Calculations on the reaction CH2C(CH)OH* → CH2COH* + CH* on Ir(111) with r2SCAN+rVV10//rev-vdW-DF2 (remark: not checked against measurements) yield a reaction energy E_rxn, non-interacting separate adsorbates of -0.55 eV.
With optB88-vdW//r2SCAN+rVV10, we obtain for the reaction imidazole → C3H3N2* + H* (by C-H scission, with the H going to the surface's N) on bare TiN(100) (1.16 nm² cell) (remark: not checked against measurements; its electronic state is in doubt) an energy change of reaction from isolated reactants to adsorbed products of -0.30 eV.